| formula | space group | method | me* [m₀] |
|---|---|---|---|
| Ca6S2OCl6 | P-31m | HISS | 0.73 |